| Formula | Symmetry | Case | Functional | Remark | Result |
|---|---|---|---|---|---|
| Nb₄Ta₂CN₅ | P6̄m2 | Sb_N (site 1 of 3), 1 in 20 | r2SCAN | - | DOS near E_F (about ±0.4 eV) 0.286 states/eV per atom |
| AlGaPt₂Sr | I4̄m2 | Ni_Pt, 1 in 10 | SevenNet-l3i5 (machine-learned potential) | - | energy of substitution 1.4 eV |
| Sn5Ge7 | Cm | - | r2SCAN | - | a-axis lattice constant 22.18 Å; lattice constant b 4.268 Å; c lattice constant 7.035 Å; angle between the a and c axes of the conventional cell 90.07 deg |
| GaCoCr₂O₆ | R3 | - | PBEsol | - | formation energy per atom -1.7 eV atom⁻¹ |
| Ge₂Si₁₃C | Cm | neutral V_Si (site 10 of 13), 32-atom cell | AM05 | doubtful: a label or description may not fit the structure that was computed | DOS near E_F (about ±0.4 eV) 0.173 states/eV per atom |
| HgCu₂GeS₂Te₂ (1 1 0) | Fmm2 | 14.5 Å film | PBEsol | - | avg. NN distance r_NN 2.363 Å; distance between the top and bottom atomic planes of the slab 14.20 Å; minimum nearest-neighbour distance 2.168 Å |
| Ga₂CuRu | P4/mmm | - | HSE06 | doubtful: it includes the strain energy of another functional's geometry | formation energy per atom -0.3 eV atom⁻¹ |
| MnTiVSe4 | P1 | Ru substituting for Ti, 1 in 4 | PBEsol | - | energy of substitution 2.3 eV |
| Pt₂ScLaGe₂ (101̄0) | P3̄m1 | 15.1 Å film | PBEsol | - | workfunction 4.7 eV |
| VSiSb | P4/nmm | Nb_V, 1 in 8 | PBEsol+DMFT | - | largest long-lived d-shell local moment in the paramagnetic state 0.129 μB; largest instantaneous d-shell magnetic moment 1.847 μB |
| AuZr₂Ge₂ | P4/mbm | Ti_Zr, 1 in 12 | optB88-vdW | - | DOS near E_F (about ±0.4 eV) 0.450 states/eV per atom |
| Ni₁₂Ti | I4/mmm | - | PBEsol | - | DOS near E_F (about ±0.4 eV) 1.598 states/eV per atom; spin polarization P close to the Fermi level -38.86 %; maximum spin magnetic moment on a single atom 0.478 μB |
| MgNb2Ir2 | P4/mbm | (100) surface, 7.6 Å film | HSEsol | - | calculated bandgap energy 0.0 eV |
| Ca₄SbTe₂Br | Cccm | - | sX-LDA | - | strong optical absorption onset E_onset at 10 μm⁻¹ 2.417 eV; reflectance (589 nm) 24.59 %; index of refraction n for 589 nm light 2.955; extinction coefficient at 589 nm 0.182; index of refraction n for 193 nm light 1.742; extinction coefficient at 193 nm 1.831 |
| In4P3As | R3m | (11-20) surface, 8.4 Å film | r2SCAN+D4 | - | electron affinity 3.9 eV |
| CuAuCaGe₂ (1 0 0) | I4̄m2 | 10.6 Å film | LDA | - | workfunction 4.1 eV |
| HfSn2SiO8 | Immm | - | SevenNet-l3i5 (machine-learned potential) | - | formation energy per atom -2.3 eV atom⁻¹ |
| SnAuBa (112̄0) | P6̄m2 | 12.2 Å film | WC | - | workfunction 3.1 eV |
| Pu2RuOsB8 | Amm2 | - | r2SCAN | not the ground state | volume per atom 10 A^3/atom |
| Cu₇Rh | Fm3̄m | neutral Rh_Cu (next to 12 Cu), 32-atom cell | LDA | - | DOS near E_F (about ±0.4 eV) 0.620 states/eV per atom |
| HgInCl | I4/mmm | Zn substituting for In, 1 in 10 | LDA | doubtful: it includes the strain energy of another functional's geometry | energy of substitution 0.9 eV |
| ordered GaAs₀.₅Sb₀.₅ | Pmn2₁ | Ge_Ga (site 3 of 4), 1 in 16 | r2SCAN+D3(BJ)-ATM | doubtful | energy of substitution 1.4 eV |
| Sn₂Pb₅Cd₃Se₄Te₆ | C2 | - | r2SCAN | doubtful: the gap is so narrow that the bands may be inverted | directional harmonic mean hole mass ⟨1/m_h*⟩⁻¹ 0.123 m₀ |
| TiVInC | P63mc | neutral C vacancy, 32-atom cell | r2SCAN | doubtful: the cells may be in different spin or electronic states, so their differences needn't come from the stated change | DOS near E_F (about ±0.4 eV) 0.526 states/eV per atom; net spin magnetisation per cell 5.713 μB |
| Bi₃PdZr₂ | P4̄m2 | - | r2SCAN | - | calculated bandgap energy 0.0 eV |
| NbRhPt3 | - | (001) film, about 8 Å thick ({110} on the underlying tetragonal axes) | r2SCAN | - | workfunction 5.0 eV |
| ZnMgSi₂O₆ | C2/c | In_Zn, 1 in 4 | r2SCAN+D3(BJ) | - | net spin magnetisation per cell 1 μB; maximum spin magnetic moment on a single atom 0.170 μB |
| Pt₄MnLa₂Si₃ | P4̄m2 | - | PBEsol | not the ground state | DOS near E_F (about ±0.4 eV) 0.657 states/eV per atom; spin polarization P close to the Fermi level -6.25 %; maximum spin magnetic moment on a single atom 3.445 μB |
| ZrTiGe2O8 | P2 | neutral O vacancy (next to 1 Ge and 1 Ti), 24-atom cell | DD-r2SCANH | - | calculated max. energy gap near E_F 2.941 eV; calculated HOMO-LUMO gap 2.941 eV |
| AlPd (1 1 0) | P2₁3 | 3.4 Å film | PBEsol | doubtful | DOS near E_F (about ±0.2 eV) 0.591 states/eV per atom |
| L12 TaIr3 | Pm-3m | Mn substituting for Ta, 1 in 8 | LDA | - | DOS near E_F (about ±0.4 eV) 0.548 states/eV per atom; spin polarization P close to the Fermi level 16.75 %; net spin magnetisation per cell 3.216 μB; maximum spin magnetic moment on a single atom 3.114 μB |
| ordered GaP₀.₅As₀.₅ (0 1 0) | P2₁/m | 9.8 Å film | PBEsol | - | ionization potential 5.0 eV |